Simulation summary

RPBE run on C1 (CaF2-type) NiSi2 with Si substituted on Ni sites at the Σ11 (113)[1-10] symmetric tilt grain boundary, one antisite per 0.72 nm² of boundary area (remark: not checked against measurements) finished: solute segregation energy to the energetically preferred site from a substitutional site in bulk NiSi2 (negative if bound) = -0.49 eV
r²SCAN+rVV10 run on amorphous Al2O3 with 7.2 OH per nm², reaction O-H* + MoO2Cl2 → O-MoO2Cl* + HCl at a full inhibitor layer of 1,2-ethanedithiol (bound by ethanedithiol + OH* → C2H5S2* + H2O; 2.7 per nm²), less one molecule per cell,, 1.11 nm² cell (remark: one patch of a glass that a learned potential made; the slab has a lower form) finished: QTAIM charge of the reacting H atom at the transition state = 0.61 e, QTAIM charge of the reacting Mo atom at the transition state = 2.58 e, QTAIM charge of the reacting Cl atom at the transition state = -0.67 e
HSE run on Al2O3 on arsenic-terminated (001) In0.5Ga0.5As, Ga atom (bonded to 4 As at 2.47 to 2.59 Å; 2.6 Å into the In0.5Ga0.5As from the interface) in a stack (remark: one small model of the interface; the alloy is an ordered stand-in) finished: ground-state IAO charge of Ga = 0.08 e
LDA on r²SCAN+rVV10 geometries run on lanthanum replacing hafnium paired with a vacancy of oxygen at the 180-degree domain wall on (010) in polar orthorhombic (Pca21) HfO2, tetragonal distortion in antiphase across a Pbca-like boundary, polar layers not offset, net charge +1, pair at nonpolar parent coordinates (0, 0, 0) and (0.25, -0.25, -0.25), O site of coordination number 3, 53 Å² of boundary per pair, boundary motion with O traversing the cation plane (remark: not checked against measurements; the defect partly reverses its neighbours; the defect changes its form as the wall passes; a layer can be half reversed, so the wall's places are only nominal; the defect's form is only metastable; a lower path may be missing; a lower form on the path isn't counted; a well on the path isn't counted; uncorrected for its images' field, which can attract the wall) finished: ΔE‡ of the domain-wall step through the defect, easier direction = 0.966 eV, harder-direction activation barrier for a domain-wall step across the defect = 1.305 eV
HSE06 ΔSCF on r²SCAN+rVV10 geometries run on pristine monoclinic HfO2(-111), C atom (bonded to 3 H and N; one of 4 alike) of intact adsorbed Hf(NEtMe)4, coverage 0.76 × 10¹⁴ cm⁻² (remark: not checked against measurements) finished: change in C 1s binding energy from its value for C bonded to 3 H and one N in tetrakis(ethylmethylamido)hafnium(IV) vapour = -0.68 eV
HSE06 ΔSCF run on β-Ga2O3(-201) capped with amorphous Al2O3, Al atom (bonded to 4 O at 1.77 to 1.85 Å; 3.9 Å into the amorphous Al2O3 from the interface) in a stack (remark: atoms' shifts narrowly missed their lab check; one small model of the interface; the glass has partly ordered; the frozen core made Al's shifts 12% off in test molecules) finished: Al 2p core-level shift with respect to the mean binding energy in the a-Al2O3 interior = 0.25 eV
r²SCAN run on RuAl (ruthenium aluminide) in Pm-3m, No. 221, slip by 1/2[1-11] on the (110) plane, 3% out-of-plane compression, with work against the resulting constant stress counted in the energy (remark: not checked against measurements; this method probably overstates the magnetism) finished: unstable stacking fault energy γ_usf with in-plane relaxation also allowed = 1222 mJ/m², fractional slip displacement at the energy maximum, with lateral as well as normal relaxation = 0.48
r²SCAN+rVV10 on rescaled rev-vdW-DF2 geometries run on substitutional P at the W site 3.1 Å below the Si-terminated (112) surface of tetragonal WSi2 (remark: the same calculation in rev-vdW-DF2 missed its lab check on pure metals; metastable, as a structure with a displaced host atom lies lower) finished: E_form(P_W) with respect to PH3(g) − 3/2 H2(g) and solid W = 3.60 eV, segregation energy relative to the equivalent site 5.1 Å below the surface (negative if this site is favored) = -0.81 eV
ωB97M-V//ωB97X-D3(BJ) run on gas-phase metathesis of SiH3N(CH3)2 with Al(CH3)3 yielding SiH2(CH3)(N(CH3)2) and AlH(CH3)2 finished: Eckart κ(T) for the highest transition state at T = 100 °C = 1, Eckart κ(T) for the highest transition state at T = 200 °C = 1, Eckart κ(T) for the highest transition state at T = 300 °C = 1, Eckart κ(T) for the highest transition state at T = 400 °C = 1
transition-state theory on r²SCAN+rVV10 run on bare TiSi2 (C54) (001), MoOF4 adsorbed, 1.57 nm² supercell (remark: not checked against measurements; a lower, reacted state exists; the slab has a lower form) finished: molecular desorption activation energy from the local Arrhenius slope at 250 °C = 2.84 eV, log10 of the attempt frequency for molecular desorption in s⁻¹ at 250 °C = 16.6, log10 of the molecular desorption rate constant in s⁻¹ at 150 °C = -17.2, log10 of the molecular desorption rate constant in s⁻¹ at 250 °C = -10.7, log10 of the molecular desorption rate constant in s⁻¹ at 350 °C = -6.3, log10 of the molecular desorption rate constant in s⁻¹ at 450 °C = -3.2
r²SCAN run on ZrSi in Cmcm, interstitial Si (remark: not checked against measurements) finished: E_f,eff (300 °C, stoichiometric composition) = 4.68 eV
r²SCAN ΔSCF on r²SCAN+rVV10 geometries run on (101)-oriented α-cristobalite SiO2 with a single-silanol surface concentration of 4.9 × 10¹⁴ cm⁻², Hf atom (in Br2HHfS; bonded to S and 2 Br, and to 2 O of the surface) of the adsorbed product of the step O-HfBr3* + H2S → O-HfBr2(SH)* + HBr (earlier: HfBr4 binds at O-H and loses Br as HBr), coverage 0.61 × 10¹⁴ cm⁻² (remark: its lab check passed, but had no case like this; its calibration, in a metal, may not carry over; the product may have lower forms; less sure for a transition metal in a compound) finished: binding energy Eb of the hafnium 4f7/2 level with respect to the vacuum level of the surface without adsorbates (calibrated to one measured line) = 22.87 eV
HSE06 on r²SCAN+rVV10 geometries run on Ca/Ta co-doped rocksalt GaN with 16.7% Ca and 8.33% Ta on the cation sites, fully relaxed, single Ga36Ca8Ta4N48 SQS (remark: the same calculation in r2SCAN+rVV10 missed its lab check) finished: energy difference from the wurtzite phase, E − E_wurtzite = 509.3 meV per formula unit
r²SCAN run on amorphous InGaZnO_x (In/Ga/Zn molar ratio 3/2/1), 13 O atoms (those within 4 Å of the defect) at an O vacancy (charge +2; the missing O was bonded to 2 In, 1 Ga and 1 Zn; nearest metals Zn at 2.5 Å, In at 2.8 Å, Ga at 2.8 Å, In at 3.3 Å and In at 3.5 Å) (remark: not checked against measurements; a learned potential made the glass; includes a lasting rearrangement of the glass; without the cell's charged background, about 0.2 eV higher per unit of positive charge) finished: average initial-state O 1s core-level binding energy shift relative to the same atoms in the defect-free structure = 0.09 eV
HISS run on 4H-silicon carbide, V_{Si}, Si k-site, spin moment 3 μB at q = -1, 2 μB at q = -2, not the ground-state structure at q = -1 but a metastable one (remark: the carrier changes its orbital on the way; from an extrapolated curve; such barriers missed their lab check, and real ones can be far lower) finished: classical e⁻ capture barrier (CCD curve crossing, q_initial = -1) = 0.13 eV
PBEsol on rescaled r²SCAN geometries run on CoSi2 (cobalt disilicide) in Fm-3m, No. 225, freestanding 1.23-nm-thick (111)-oriented thin film, slab of 12 atomic layers cleaved to leave Si 0.77 Å above the underlying Co plane on each face, upper face carrying an ordered array of 8.2 H adatoms per nm² finished: DOS(EF) normalised by the number of atoms in the conductor = 0.449 states/(eV atom)
r²SCAN+rVV10+SOC run on O on an inner site of N in free-standing monolayer MoSi2N4 (remark: depends on the cell's size; such values missed their lab check) finished: acceptor ionization energy (0/-1) = 2.31 eV, E_CBM - E(0/-1) = -0.40 eV, ε(0/-1) − E_vac = -3.17 eV
rev-vdW-DF2 on r²SCAN+rVV10 geometries run on organosilicate glass (SiCOH) with CH3/Si = 1/3 (Si30C10O55H30 model), one H2O molecule, closest guest–host pair H···O at 1.91 Å, in one cell's bottleneck centred 1.86 Å from the nearest atom of the glass without the guest (remark: not checked against measurements; the glass is a bond-switching model) finished: activation energy for permeation, from the gas phase to the top of the easiest path through the glass = -0.12 eV, diffusion barrier (highest point on the lowest-barrier path through the glass, relative to the lowest-energy site) = 0.39 eV
binary-encounter-Bethe (BEB) theory on Hartree-Fock orbitals with an ωB97M-V threshold run on gaseous In(NH2), name: amidoindium (remark: not checked against measurements) finished: total electron-impact ionization cross section Q_ion(70 eV) = 7.11 Å², total electron-impact ionization cross section Q_ion(100 eV) = 6.91 Å², total electron-impact ionization cross section Q_ion(200 eV) = 5.62 Å², total electron-impact ionization cross section Q_ion(500 eV) = 3.45 Å², total electron-impact ionization cross section Q_ion(1000 eV) = 2.14 Å²
PBEsol ΔSCF on HSE06 geometries run on Al2O3 on gallium-terminated (001) GaAs, Al atom (bonded to 4 O at 1.75 to 1.81 Å; 1.0 Å into the amorphous Al2O3 from the interface) in a stack (remark: atoms' shifts narrowly missed their lab check; one small model of the interface; the frozen core made Al's shifts 12% off in test molecules) finished: Al 2p core-level shift with respect to the mean binding energy in the a-Al2O3 interior = -0.47 eV, initial-state (IS) term of the Al 2p core-level shift (CLS) with the mean line inside the amorphous Al2O3 taken as zero = -0.13 eV, final-state contribution to the Al 2p core-level shift relative to the mean line inside the amorphous Al2O3 = -0.34 eV
transition-state theory on r²SCAN+rVV10 run on Si(100)-2×1:H, with a single H on every dimer atom, reaction Si-H* + Hf(MeCp)2Me2 → Si-Hf(MeCp)2Me* + CH4 (Hf(MeCp)2Me2 = dimethylbis(methylcyclopentadienyl)hafnium), 1.18 nm² surface unit cell, gas-phase pressure of 10 Pa (remark: not checked against measurements) finished: Ea for desorption of the gaseous product (Arrhenius, 250 °C) = 0.07 eV, log10 A (s⁻¹) for desorption of the gaseous product at 250 °C = 12.4, common logarithm of k_des in s⁻¹ for the volatile product at 250 °C = 11.8
r²SCAN-D4//rev-vdW-DF2 run on gaseous Sn2F4 in the saturated vapor over solid Sn2F4, molecules joined by long bonds, space group C2/c, 4 formula units per primitive cell (remark: the same calculation in rev-vdW-DF2 missed its lab check on differences between like compounds; melting and decomposition are ignored) finished: mole fraction at the temperature giving a vapor pressure of 1 Torr = 0.75
HSE run on zinc-blende SiGe in F-43m, Ni on Si's site, an ordered alloy, net spin 1 μB at charge +1 and 2 μB at charge 0 (remark: the same atoms are lower as another defect; the spin is unsure; from an extrapolated curve; such values missed their lab check) finished: structural relaxation energy of the q = +1 state from the atomic positions of the q = 0 state = 0.05 eV, Huang-Rhys parameter for charge state +1, from the relaxed geometry of charge state 0 = 3.6
r²SCAN run on the Σ51 (551)[1-10] symmetric tilt grain boundary in fcc Rh (remark: not checked against measurements) finished: interfacial work of separation = 3.93 J/m2